Calculated properties

Task: estimate the r2SCAN on HSE06 geometries result for a C-on-O substitution (C_O) in α-alumina [R-3c] (charge 0, spin 1, about C2 symmetry, nucleus: O with 4 Al at 1.85 to 1.98 Å, 2.72 Å from the atom with the most spin, mean of 2 alike).
Answer: quadrupole coupling eQVzz/h of ¹⁷O 2.44 MHz and net spin on the atom (in its Voronoi cell) 0.033 electrons

Task: estimate the HSE result for a pair made of interstitial H and interstitial H (H_i–H_i) in rutile (titanium dioxide) (charge +1, spin 1/2, about C1 symmetry, nucleus: O with 3 Ti at 1.85 to 2.04 Å, 2.04 Å from the atom with the most spin) (remark: this charge is never the stable one; the sign means little, as η is near 1).
Answer: quadrupole coupling eQVzz/h of ¹⁷O -1.33 MHz and field-gradient asymmetry η 0.97

Task: estimate the r2SCAN on HSE06 geometries result for a Sb-on-Ga substitution (Sb_Ga) in monoclinic InGaZnO4 (IGZO) [P2/m] (Ga and Zn ordered in rows, charge +1, spin 1/2, about Cs symmetry, nucleus: O with 1 Ga at 1.88 Å, 1 Sb at 2.02 Å and 1 Zn at 2.03 Å, 2.02 Å from the atom with the most spin, mean of 2 alike) (remark: this charge is never the stable one).
Answer: quadrupole coupling eQVzz/h of ¹⁷O 5.31 MHz and net spin on the atom (in its Voronoi cell) 0.140 electrons

Q: What does r2SCAN on HSE06 geometries give for the Mg vacancy (V_Mg) in cubic MgO (magnesium oxide) [Fm-3m] (charge +2, spin 2, about D4h symmetry, nucleus: O with 5 Mg at 2.07 to 2.10 Å, 3.0 Å from the atom with the most spin, mean of 2 alike) (remark: HSE06, which gave the structure, may spread the hole too far)?
A: The quadrupole coupling eQVzz/h of ¹⁷O is -2.71 MHz and the net spin on the atom (in its Voronoi cell) is 0.273 electrons.

Task: estimate the r2SCAN on HSE06 geometries result for Cr on Hf's site in monoclinic HfO2 [P21/c] (charge +1, spin 1/2, about C1 symmetry, nucleus: O with 1 Cr at 1.64 Å and 2 Hf at 2.40 to 2.52 Å, 1.64 Å from the atom with the most spin).
Answer: quadrupole coupling eQVzz/h of ¹⁷O 1.04 MHz and net spin on the atom (in its Voronoi cell) -0.138 electrons

Task: estimate the r2SCAN on HSE06 geometries result for a Fe-on-Si substitution (Fe_Si) in alpha-quartz silica [P3221] (charge 0, spin 2, about C2 symmetry, nucleus: O with 2 Si at 1.61 Å, 3.97 Å from the atom with the most spin, mean of 2 alike).
Answer: quadrupole coupling eQVzz/h of ¹⁷O -5.09 MHz and net spin on the atom (in its Voronoi cell) 0.002 electrons

Q: What does r2SCAN on HSE06 geometries give for a pair made of the O vacancy and a N-on-O substitution (V_O–N_O) in rutile tin dioxide [P42/mnm] (charge +2, spin 1/2, about C2v symmetry, nucleus: O with 3 Sn at 2.04 to 2.07 Å, 3.45 Å from the atom with the most spin, mean of 2 alike)?
A: The quadrupole coupling eQVzz/h of ¹⁷O is 6.25 MHz and the net spin on the atom (in its Voronoi cell) is 0.003 electrons.

Q: What does DD-PBE0 on HSE06 geometries give for a Ti-on-Zr substitution (Ti_Zr) in monoclinic zirconia [P21/c] (charge +2, spin 1, about C1 symmetry, nucleus: O with 3 Zr at 2.06 to 2.14 Å, 4.99 Å from the atom with the most spin) (remark: a lower, rearranged state exists; the sign means little, as η is near 1)?
A: The quadrupole coupling eQVzz/h of ¹⁷O is -0.90 MHz.

Task: estimate the r2SCAN on HSE06 geometries result for an O-on-N antisite (O_N) in orthorhombic Si2N2O (disilicon dinitride oxide) [Cmc21] (charge 0, spin 1/2, about C1 symmetry, nucleus: O with 2 Si at 1.62 to 1.63 Å, 4.4 Å from the atom with the most spin) (remark: this charge is never the stable one).
Answer: quadrupole coupling eQVzz/h of ¹⁷O -5.26 MHz and net spin on the atom (in its Voronoi cell) 0.005 electrons

Q: What does r2SCAN on HSE06 geometries give for a P-on-O substitution (P_O) in monoclinic gallium oxide (charge +2, spin 1/2, on the O site with 3 Ga at a mean 1.91 Å, about C1 symmetry, nucleus: O with 3 Ga at 1.82 to 1.92 Å, 3.07 Å from the atom with the most spin) (remark: this charge is never the stable one)?
A: The quadrupole coupling eQVzz/h of ¹⁷O is 6.46 MHz and the net spin on the atom (in its Voronoi cell) is 0.034 electrons.

Q: What does HSE give for an oxygen divacancy (V_O–V_O) in tetragonal HfSiO4 (hafnium silicate) [I41/amd] (charge -1, spin 1/2, about C1 symmetry, nucleus: O with 1 Si at 1.70 Å and 2 Hf at 2.08 to 2.22 Å, 4.08 Å from the atom with the most spin) (remark: this charge is never the stable one; the sign means little, as η is near 1)?
A: The quadrupole coupling eQVzz/h of ¹⁷O is -2.92 MHz and the field-gradient asymmetry η is 0.99.

Q: What does r2SCAN on HSE06 geometries give for a pair made of interstitial O and a Ti-on-In substitution (O_i–Ti_In) in c-indium oxide (charge 0, spin 1/2, on the In site with 6 O at a mean 2.19 Å, about C1 symmetry, nucleus: O with 1 Ti at 2.10 Å, 3 In at 2.12 to 2.23 Å and 1 O at 2.40 Å, 2.4 Å from the atom with the most spin) (remark: this charge is never the stable one; the sign means little, as η is near 1)?
A: The quadrupole coupling eQVzz/h of ¹⁷O is -0.99 MHz.